compound & symmetry & system & method & remark & result \\
\hline
interstitial O in amorphous In-Ga oxide (In:Ga = 3:1) & - & mean over sites, Fermi level at the conduction band minimum, against ½O2 & r2SCAN & a learned potential made the glass; not checked against measurements, and a related check on crystals missed & formation energy in charge state -2 -0.23 eV \\
amorphous mixed oxide of indium, gallium and zinc in the atomic proportions 2:1:2 & - & O atom (bonded to 1 Ga and 3 Zn; 2.99 Å from the defect) at an O vacancy with one H 3.2 Å away (charge -1; as H on metal; the missing O was bonded to 1 In, 1 Ga and 2 Zn; the metals nearest to the vacant site are Ga at 1.5 Å, In at 1.9 Å, Zn at 2.2 Å, In at 3.0 Å and In at 3.6 Å) & HSE06 on r2SCAN geometries & such values missed their lab check; a learned potential made the glass; metals trap two of the electrons, and in HSE06 such forms are almost never as stable as charge +1 & oxygen-17 quadrupolar coupling C_Q -4.02 MHz \\
an N dangling bond (backed by two Al and one Ga) with Se in place of the N near the interface of SiO2 on the polar faces of Al0.25Ga0.75N & - & 1.0 Å into the Al0.25Ga0.75N from interface 2, the N face, (000-1), of Al0.25Ga0.75N against SiO2 & r2SCAN & one site in one model; one charge is only metastable; includes a wider rearrangement of the stack; its depth differs with its charge; the same calculation in HSE06 missed its lab check & +2/+1 CTL relative to the Al$_{0.25}$Ga$_{0.75}$N VBM -0.15 eV; +2/0 CTL relative to the Al$_{0.25}$Ga$_{0.75}$N VBM -0.09 eV \\
hexagonal La$_{2}$O$_{3}$ & P$\bar{3}$m1 & Ge$_\text{La}$, net spin 1 μB at charge 0 and 0 μB at charge -1, in a metastable form at charge 0 & HISS & one charge is never the lowest (negative U) & ΔQ (0/-1) 2.94 amu^½ Å; maximum displacement of any atom between the q = 0 and q = -1 geometries 0.30 Å \\
amorphous mixed oxide of indium, gallium and zinc in the atomic proportions 3:1:1 & - & O atom (bonded to 3 In and 1 Zn; 2.57 Å from the defect) at an O vacancy holding two H (charge 0; as two H on metals; the missing O was bonded to 4 In; nearest metals In at 2.1 Å, In at 2.2 Å, In at 2.4 Å, In at 2.6 Å and In at 3.8 Å) & LAK on r2SCAN geometries & such values missed their lab check; a learned potential made the glass; the structure isn't a minimum in HSE06 & oxygen-17 quadrupolar coupling C_Q 2.00 MHz \\
aqueous-phase process [Pb(H$_{2}$O)$_{6}$]²⁺ + C$_{10}$H$_{12}$N$_{2}$O$_{8}$⁴⁻ → [Pb(C$_{10}$H$_{12}$N$_{2}$O$_{8}$)]²⁻ + 6 H$_{2}$O & - & ligand, in any protonation state: ethylenediaminetetraacetate & r2SCAN-D4/SMD//B3LYP-D4 with 12 explicit outer waters & the same calculation in ωB97M-V/SMD missed its lab check; the method's mean absolute error on like measurements is 2.9 log units & log10 of the complex formation constant at 25 °C 31.9 \\
amorphous mixed oxide of indium, gallium and zinc in the atomic proportions 2:3:1 & - & Ga atom (bonded to 4 O; 3.32 Å from the defect) at interstitial H (charge +1; as a hydroxyl; nearest metals Ga at 2.5 Å, Zn at 2.6 Å, Zn at 2.8 Å, In at 2.9 Å and In at 2.9 Å) & HSE06 on r2SCAN geometries & such values missed their lab check; a learned potential made the glass & ⁷¹Ga C_Q -1.6 MHz \\
W & Im-3m & adsorbed atomic F on the (110) surface, unreconstructed, with the step along [1-11], on the vicinal (5 4 -1) surface with terraces 11.6 Å wide, one F per 8.2 Å of step, with F at the step, bonded to 2 W of the step's edge & r2SCAN+rVV10 on rescaled PBEsol geometries & not checked against measurements & E − E(most stable terrace site) -0.99 eV \\
reaction Rh(hfac)(CO)$_{2}$* → Rh(hfac)(CO)* + CO* on Rh(111) precovered with 15.9 Zn per nm² & - & 1.57 nm² cell, hfac: hexafluoroacetylacetonate & harmonic transition-state theory on r2SCAN+rVV10//rev-vdW-DF2 & the same calculation in rev-vdW-DF2 missed its lab check on clean surfaces' barriers; the barrier may be too high, as the path starts above the reactants' lowest state; the slab's lower magnetic state isn't used; may be too fast, as any rise to the separated fragments isn't counted & log₁₀ of the forward rate constant k$_{f}$ (s⁻¹) at 200 °C 2.6; log₁₀ of the forward rate constant k$_{f}$ (s⁻¹) at 300 °C 4.7; log₁₀ of the forward rate constant k$_{f}$ (s⁻¹) at 400 °C 6.2; log10 of the reaction probability per gas-surface collision at 300 °C -0.5 \\
ZnTe & - & Ca$_\text{Zn}$ & DD-RSH-CAM & - & only stable charge state q 0.00 e \\
ZrHfO$_{4}$ & Pc & (Sc$_\text{Hf}$–W$_\text{Hf}$) defect complex, polar orthorhombic phase, Hf and Zr in alternate (001) planes, charge 0, spin 1/2, about C1 symmetry, nucleus: Sc with 7 O at 2.06 to 2.49 Å, part of the defect, 3.57 Å from the atom with the most spin & r2SCAN on HSE06 geometries & - & site spin magnetisation (Voronoi-cell integration) 0.001 electrons \\
hydroxylated m-HfO$_{2}$($\bar{1}$11) slab with 2.3 singly coordinated and 2.3 bridge-bonded OH groups per nm² of surface & - & C atom (in C9H23HfN3; bonded to H, N and C) of the adsorbed product of the step O-Hf(NEtMe)3* + O → O-Hf(NEtMe)2(NMeCHMe)* + OH (earlier: Hf(NEtMe)4 binds at O-H and loses NEtMe as HNEtMe), coverage 0.76 per nm² & r2SCAN+rVV10 & the product may have lower forms & d(C–H) 1.08 Å; d(C–N) 1.37 Å; interatomic distance between bonded C atoms 1.49 Å; height relative to the topmost heavy atom of the surface before adsorption 4.0 Å \\
amorphous mixed oxide of indium, gallium and zinc in the atomic proportions 2:1:3 & - & O atom (bonded to 1 In, 1 Ga and 2 Zn; 3.05 Å from the defect) at interstitial H (charge -1; as a hydroxyl; nearest metals Zn at 2.3 Å, In at 2.5 Å, Zn at 2.6 Å, In at 2.8 Å and In at 2.8 Å) & HSE06 on r2SCAN geometries & such values missed their lab check; a learned potential made the glass; it may ionize in a larger cell; metals trap two of the electrons, and in HSE06 such forms are almost never as stable as charge +1 & oxygen-17 quadrupolar coupling C_Q -2.54 MHz \\
amorphous ternary oxide containing indium and gallium in a mole ratio of 1 to 5 & - & In atom (bonded to 5 O; to 6 O without the defect; 3.06 Å from the defect) at an O vacancy with two H 3.9 and 4.1 Å away (charge 0; as two H on metals; the missing O was bonded to 3 Ga; the metals nearest to the vacant site are Ga at 2.1 Å, Ga at 2.1 Å, Ga at 2.8 Å, Ga at 2.9 Å and Ga at 2.9 Å) & r2SCAN & not checked against measurements; a learned potential made the glass; includes a lasting rearrangement of the glass; with the core hole its sign may differ & In 1s binding energy shift in the initial-state approximation, relative to the In mean in the pristine film -0.24 eV; initial-state contribution to the In 1s binding energy shift, referenced to the same atom with no defect present -0.14 eV \\
Zr at the coincidence interface of Cu(111) with Al-terminated wurtzite AlN(0001) & - & one solute atom per 0.72 nm², matched at 13:9 surface cells, rotated by 13.9°, AlN strained by -2.2% and -2.2% & RPBE & the same calculation in r2SCAN missed its lab check; an idealized interface, with no sites tried inside the AlN; the conductor would break within itself first & effect of solute on work of separation, per solute atom, Rice-Wang (positive = cohesion-enhancing, negative = embrittling), Cu-side fracture surface carrying the solute 0.43 eV \\
individual Cl atom on the (0001) surface of Zr & - & - & r2SCAN+rVV10 & this method missed its lab check on barriers; the slab's magnetism may be an artefact & activation energy for adatom hopping along the easiest direction 0.255 eV \\